At the r²SCAN level, the Σ59 (553)[1-10] symmetric tilt grain boundary in fcc Al shows a nearest-neighbor Al-Al distance (shortest) of 2.66 angstrom.